Computed values

Crystal, Space group, System, Method, Remark, Binding energy (positive for attraction) [eV]
cubic Cu, "Fm3̄m, no. 225", "interstitial carbon atom paired with a substitutional chlorine atom on the copper site, 108-site supercell, 3.93 Å apart, sharing 1 host neighbour, C beside 6 Cu", PBEsol on rescaled r2SCAN geometries, not checked against measurements; may not be converged with the k-mesh, 0.001